Computed values

We ran r2SCAN on Si (Fd-3m) substitutionally doped with 1.5×10²¹ cm⁻³ V (3.12 at.%) (regularly spaced neutral dopants, constrained to the pristine r2SCAN cell, no SO coupling) (remark: not checked against measurements; its carriers are neither clearly free nor bound; the valence band edge is ill-defined) and found that its shift on doping of the lowest level into which the valence band edge splits (minority spin) is -0.689 eV, its spectral weight of the lowest level into which the valence band edge splits (minority spin) is 15 %, its shift on doping of the second-lowest level into which the valence band edge splits (minority spin) is 0.069 eV and its spectral weight of the second-lowest level into which the valence band edge splits (minority spin) is 73 %.

When an O atom (bonded to 3 Ga; 2.88 Å from the defect) at interstitial H (charge -1; as H on metal; nearest metals Ga at 1.5 Å, Ga at 2.6 Å, Ga at 3.4 Å, Ga at 3.4 Å and Ga at 3.5 Å) in amorphous Ga2O3 is calculated with HSE06 on r²SCAN geometries (remark: such values missed their lab check; a learned potential made the glass; usually not the lowest form at this charge), the quadrupole coupling C_Q of ¹⁷O is 4.19 MHz.

We ran HSE06-D3(BJ)//r²SCAN+rVV10 on the reaction O-H* + Ni(dmamp)2 → O-Ni(dmamp)* + Hdmamp (first ligand exchange; dmamp = 1-dimethylamino-2-methyl-2-propoxo) on α-cristobalite SiO<sub>2</sub>(101) with 4.9 Q3 silanols (single Si-OH) per nm² (1.63 nm² supercell) (remark: not checked against measurements) and found that its adsorption energy before reaction (negative if bound) is -1.88 eV, its reaction energy (from the separated reactants to the separated products) is -0.70 eV, its reaction energy (from the separated reactants to the adsorbed products, before desorption) is -1.77 eV and its desorption energy of the gaseous product is 1.07 eV.

When a germanium–fluorine defect pair (Ge<sub>Zr</sub>–F<sub>O</sub>) in monoclinic ZrO<sub>2</sub> in P2<sub>1</sub>/c, No. 14 (ground-state configuration in each charge state) is calculated with HSE06 (remark: not checked against measurements), the relaxation volume (charge -1, Fermi level at the valence band top) is 7.5 Å³, the relaxation volume (charge -1, Fermi level at the conduction band bottom) is 8.1 Å³, the slope of the formation energy with tensile biaxial strain in the (001) plane (charge -1, Fermi level at the valence band top) is -107 meV/% and the slope of the formation energy with tensile strain under uniaxial stress along [100] (charge -1, Fermi level at the valence band top) is -76 meV/%.

We ran r²SCAN+rVV10 on Bi_4 cluster on clean Si-Co-Si-trilayer-terminated CoSi<sub>2</sub>(111) (lowest-energy 3D or upright configuration) and found that its shortest Bi-Bi distance within the cluster is 3.09 Å, its shortest distance to a surface Co atom is 2.71 Å, its net Bader charge on the cluster is 0.51 e, its net Hirshfeld spin moment on the cluster is 0.0 μB and its adhesion energy against the free cluster frozen in this shape (positive if bound) is 8.59 eV.

We ran transition-state theory on HSE06-D3(BJ)//r²SCAN+rVV10 with a CCSD(T) cluster correction on the reaction Si-H* + BCl3 → Si-Cl* + BHCl2 (ligand's swap with surface hydrogen) on Si(100)-(2×1):H (one H per dimer atom) (cell area 1.18 nm²) (remark: not checked against measurements) and found that its log10 of the rate constant of crossing the barrier in s⁻¹ (from the adsorbed state, 300 °C) is 4.9 and its log10 of the rate constant of crossing the barrier in s⁻¹ (from the adsorbed state, 400 °C) is 5.9.

We ran r²SCAN+rVV10 on a perovskite cell of 8 BaTiO<sub>3</sub> units with 2 of its barium atoms replaced by lead (SG Cm, 1 SQS cell, unstressed) (remark: not checked against measurements) and found that its share of O in the valence band edge is 0.87, its share of Pb in the valence band edge is 0.11, its share of Ti in the conduction band edge is 0.94 and its share of O in the conduction band edge is 0.05.

We ran RPBE ΔSCF on r²SCAN+rVV10 geometries on a surface Ta atom (bonded to H and 10 Ta, and to Ge of the adsorbate; 0.1 Å above the adsorbate-free surface's top heavy atom; one of 2 alike) beside reacted GeH4 (split into GeH (on Ta) and 3 × H (on Ta)) on clean (110) surface of tantalum (0.81 nm⁻² coverage) (remark: its lab check passed, but had no case like this; other products may be lower) and found that its core-level Ta 4f7/2 binding energy (from the Fermi level, calibrated to one measured line) is 21.89 eV and its core-level Ta 4f7/2 binding-energy shift (relative to the substrate's own line) is 0.32 eV.

We ran PBE0-D3(BJ)/SMD//B3LYP-D4 with 12 explicit outer waters on the reaction [TaO(OH)<sub>3</sub>(H<sub>2</sub>O)<sub>2</sub>] + C<sub>5</sub>H<sub>9</sub>NO<sub>2</sub> ⇌ [Ta(C<sub>5</sub>H<sub>9</sub>NO<sub>2</sub>)(OH)<sub>5</sub>] + H<sub>2</sub>O in aqueous solution (ligand, in any protonation state: L-prolinate) (remark: not checked against measurements, and ωB97M-V/SMD's mean absolute error on binding constants is 2.5 log units) and found that its log10 of the equilibrium constant at 25 °C is -0.2.

When a substitutional gadolinium impurity at the hafnium site (Gd<sub>Hf</sub>) in HfZrO<sub>4</sub> in P2<sub>1</sub>, No. 4 (ordered phase of the alloy) is calculated with r²SCAN with HSE06 band edges + a polaron self-interaction correction (remark: a charge may not be stable; the host's gap may be too narrow; the carriers probably lie mostly on the host's atoms; this method missed its lab check; 4f levels left out), the transition level above valence band (0/-1) is 0.78 eV and the transition level below conduction band (0/-1) is 4.93 eV.

We ran LAK on r²SCAN geometries on an O vacancy with one H 2.7 Å away (charge 0; as H on metal; the missing O was bonded to 1 In and 3 Zn; the metals nearest to the vacant site are Zn at 1.8 Å, Zn at 1.9 Å, Zn at 1.9 Å, In at 2.6 Å and In at 2.9 Å) in non-crystalline In-Zn oxide of metal composition In:Zn = 1:2 (remark: not checked against measurements; a learned potential made the glass; it may ionize in a larger cell; this form is never the stable one in HSE06) and found that its standard deviation of the whole ESR pattern from In, Ga and H hyperfine splittings is 15.0 mT, its standard deviation of the whole ESR pattern from In, Ga and H hyperfine splittings (without the nucleus that adds most) is 12.2 mT and its participation ratio of the spin (as a share of a cell of about 160 atoms) is 0.070.

We ran r2SCAN on a substitutional platinum impurity at the aluminum site (Pt<sub>Al</sub>) in 2H-AlN (N↑ − N↓ equivalent to 2 μB at q = -1 and 1 μB at q = -2) (remark: such values missed their lab check) and found that its emission width at 0 K (electron capture at charge -1) is 0.39 eV and its emission width at 0 K (hole capture at charge -2) is 0.42 eV.

We ran r²SCAN+rVV10 on Zn<sub>0.67</sub>Mg<sub>0.33</sub>O in the flat-layer P6_3/mmc-type hexagonal structure (planarity imposed), cation sites 12.5% occupied by Y and 6.25% vacant for charge neutrality (σ = 0, single SQS configuration, Zn<sub>23</sub>Mg<sub>16</sub>Y<sub>6</sub>O<sub>48</sub>) and found that its mean Bader charge of Zn is 1.29 e, its mean Bader charge of Mg is 1.74 e, its mean Bader charge of Y is 2.15 e and its mean Bader charge of O is -1.47 e.

We ran HSE06//r²SCAN+rVV10 on a single Ga adatom on 4H-SiC(0001), with one H on each top Si atom (remark: the same calculation in r2SCAN+rVV10 missed its lab check on barriers) and found that its hopping diffusion barrier in the easiest direction is 0.013 eV.

We ran ωB97X-D3(BJ) on the transition state of the gas-phase ligand exchange ZrF4 + SiH2Cl2 → ZrHF3 + SiHCl2F (singlet path, step 1 of 2) and found that its Si-F distance (bond that the reaction forms) is 1.76 Å and its Si-F Mayer bond order (bond that the reaction forms) is 0.73.

We ran r²SCAN ΔSCF on r²SCAN+rVV10 geometries on a surface Hf atom (bonded to 6 O, and to N of the adsorbate; 1.5 Å below the adsorbate-free surface's top heavy atom) beside the adsorbed product of the step O-H* + Ta(NMe2)5 → O-Ta(NMe2)4* + HNMe2 on OH-terminated m-HfO<sub>2</sub>(-111) (terminal OH: 2.3 nm⁻², bridging OH: 2.3 nm⁻²) (0.76 nm⁻² coverage) (remark: its lab check passed, but had no case like this; the product may have lower forms; less sure for a transition metal in a compound) and found that its core-level Hf 4f7/2 binding-energy shift (relative to the substrate's own line) is 0.01 eV, its initial-state part of the Hf 4f7/2 shift (relative to the substrate's own line) is 0.07 eV and its final-state (screening) part of the Hf 4f7/2 shift (relative to the substrate's own line) is -0.06 eV.

When gaseous SiCl3(hmds) (name: (bis(trimethylsilyl)amino)trichlorosilane) is calculated with binary-encounter-Bethe (BEB) theory on G0W0 levels//ωB97X-D3(BJ) (remark: not checked against measurements), the electron-impact ionization rate coefficient (Maxwellian electrons, kT = 2 eV) is 7.2e-16 m³/s, the electron-impact ionization rate coefficient (Maxwellian electrons, kT = 3 eV) is 7e-15 m³/s, the electron-impact ionization rate coefficient (Maxwellian electrons, kT = 5 eV) is 5.1e-14 m³/s and the electron-impact ionization rate coefficient (Maxwellian electrons, kT = 10 eV) is 2.8e-13 m³/s.

When a Ga atom (with a share of the trapped electrons; neighbours O at 1.88, 1.91 and 1.92 Å; nearest metal Zn at 2.58 Å; 1.63 Å from the defect) at an O vacancy with one H 2.2 Å away (charge -1; as H on metal; the missing O was bonded to 2 Ga and 1 Zn; the metals nearest to the vacant site are Ga at 1.6 Å, Zn at 1.7 Å, Ga at 2.7 Å, Zn at 3.1 Å and Zn at 3.2 Å) in amorphous In-Ga-Zn oxide (In:Ga:Zn = 1:1:2) is calculated with HSE06 on r²SCAN geometries (remark: such values missed their lab check; a learned potential made the glass; metals trap two of the electrons, and in HSE06 such forms are almost never as stable as charge +1; includes a lasting rearrangement of the glass), the quadrupole coupling C_Q of ⁷¹Ga is -20.9 MHz and the field-gradient asymmetry η is 0.51.

We ran r²SCAN+rVV10 on the reaction ZnEt* → Zn* + Et* (further dissociation; following ZnEt2 → ZnEt* + Et*; the grafted Zn is bonded to three Al of the surface) on bare Al(111) (1.10 nm² cell) and found that its Zn-C distance at the transition state (a bond that the reaction breaks) is 2.21 Å and its lower bound on the transition state's imaginary frequency is 60 cm-1.

When a vacant O site near the interface of SiO<sub>2</sub> on 4H-SiC (0001) and (000-1) (5.2 Å into the amorphous SiO2 from interface 1, the Si face, (0001), of 4H-SiC against SiO2, total charge 0, reaction: Si-Si + NH3 → Si-NH2 + H-Si) is calculated with r²SCAN+rVV10 (remark: one path at one site in one model; an end point may not be fully relaxed; the path dips below its start; the reactants have a lower arrangement; not checked against measurements), the energy of the initial state relative to the neutral site alone and NH3 in the gas is -0.15 eV.

We ran rev-vdW-DF2 on CHCCHCHCCH_ads on rhodium (100) (remark: this method missed its lab check) and found that its adsorption energy (negative if bound) is -6.66 eV and its formation energy (against CH4(g) and H2(g)) is 4.75 eV.

We ran r2SCAN on an O atom (bonded to 2 Ga and 1 Zn; 3.57 Å from the defect) at interstitial H (charge +1; as a hydroxyl; nearest metals Zn at 2.4 Å, Zn at 2.5 Å, Ga at 2.6 Å, Zn at 2.7 Å and Ga at 3.0 Å) in amorphous Ga-Zn oxide (Ga:Zn = 2:1) (remark: not checked against measurements; a learned potential made the glass; includes a lasting rearrangement of the glass; without the cell's charged background, about 0.2 eV higher per unit of positive charge; with the core hole its sign may differ) and found that its initial-state O 1s binding-energy shift (relative to its element's mean in the defect-free film) is -0.16 eV and its initial-state O 1s binding-energy shift (relative to the same atom without the defect) is 0.04 eV.

We ran r²SCAN+rVV10 on a 5-atom Ni cluster on W(110), with half a layer of O in threefold hollows (2×1) (remark: this method missed its lab check; reactions weren't searched for, so a lower one may exist) and found that its energy of a form that breaks surface bonds, relative to the lowest intact form is -1.23 eV.

We ran r2SCAN on Ru interstitial in a-AlN (total cell charge +1, mean over cells of the lowest-energy site) (remark: a learned potential made the glass) and found that its Bader charge of Ru is -0.02 e.

We ran r²SCAN on PBEsol geometries on Ru<sub>35</sub>W<sub>65</sub> in the amorphous state (rapidly cooled from the liquid state) (remark: one sample is partly crystalline; a learned potential made the glass) and found that its density of states at the Fermi level is 0.74 states/(eV atom).

We ran RPBE + defect scattering theory on a vacancy–oxygen defect pair (Vac<sub>Al</sub>–O<sub>i</sub>) in Ni<sub>2</sub>Al<sub>3</sub> in P-3m1, No. 164 (one Al removed from the 2d site) (remark: not checked against measurements; only metastable, as the same atoms are lower as a pair) and found that its residual resistivity in the dilute limit (averaged over directions) is 29.3 μΩ cm per at.%.

When InN (P63mc) with S on 6.25% of the N sites (2.0×10²¹ cm⁻³) (periodic array of neutral dopants, at the undoped r2SCAN lattice, no spin-orbit coupling) is calculated with r2SCAN (remark: not checked against measurements), the Fermi level above the conduction band edge (undoped host with as many electrons in jellium) is 2.067 eV.

We ran r²SCAN ΔSCF on HSE06+D3(BJ) geometries on a Hf atom (bonded to 6 O at 1.96 to 2.30 Å; 1.9 Å from the defect's centre; 2.2 Å into the amorphous HfO2 from the interface) at an O vacancy (charge +2; 1.1 Å into the amorphous HfO2 from the interface) in a stack of a-HfO<sub>2</sub>/ML-MoS<sub>2</sub> (remark: atoms' shifts narrowly missed their lab check; one small model of the interface; the defect has rebonded away from its first site; the frozen core made Hf's shifts 21% too large in test molecules) and found that its core-level Hf 4f binding-energy shift (relative to the mean line inside the amorphous HfO2 without the defect) is 0.69 eV.

We ran r²SCAN+rVV10 on monoclinic (P21/c) HfO2 with Sr on 3.12% of the cation sites, compensating vacancies on 1.56% of the O sites and uncompensated vacancies on 1.56% of the O sites (stress-free, one quasi-random Hf31SrO62 cell) and found that its effective coordination number of Sr is 5.1, its mean bond length of Sr is 2.445 Å, its effective coordination number of Hf is 6.5, its mean bond length of Hf is 2.123 Å, its effective coordination number of O is 3.4 and its mean bond length of O is 2.125 Å.

We ran rev-vdW-DF2 on r²SCAN+rVV10 geometries on the reaction Al-N + HCl → Al-Cl + H-N of one molecule with one Al-N bond in amorphous phase of Al<sub>3</sub>O<sub>3</sub>N (single site chosen for low TS energy, bond length: 1.87 Å, attacked Al coordination: 2 O + 2 N, leaving N coordination: 4 Al, angles to the bond at that N: 82°, 110°, 156°) (remark: the same calculation in r2SCAN+rVV10 missed its lab check on reaction energies; a learned potential made the glass; other bonds change too; the search is unsure in glasses with a metal; the molecule falls apart with no barrier) and found that its reaction energy (from the free gas and the empty glass, negative if favourable) is 0.40 eV.

When a free-standing (001) film of 6 cation layers cut from antipolar orthorhombic (Pbca) ZrO2 (indexed on a 10.1 × 5.3 × 5.1 Å cell, bare, doped with 1 Ti for Zr per 53 Å² cell, dopants in the outermost cation layer) is calculated with one-shot HSE06 on r²SCAN+rVV10 orbitals and geometries (remark: not checked against measurements; the k-mesh can miss a band edge), the ionisation energy (face near the dopants) is 7.91 eV, the ionisation energy (far face) is 7.71 eV, the electron affinity (face near the dopants) is 2.87 eV, the electron affinity (far face) is 2.67 eV and the calculated band gap (counting any surface states) is 5.04 eV.

We ran PBEsol on the band of the antisymmetric C-H stretch of CH3 bonded to Si (6 modes per cell) at the reacting site before the step O-SiMe3* + ZnEt2 → O-ZnEt* + SiMe3Et (earlier: SiMe3(NMe2) binds at O-H and loses NMe2 as HNMe2) on hydroxylated α-Al2O3(0001), with 15.3 bridging OH per nm² (1.4 nm² cell) (remark: not checked against measurements) and found that its infrared intensity (per cell, field normal to the surface) is 20 km/mol.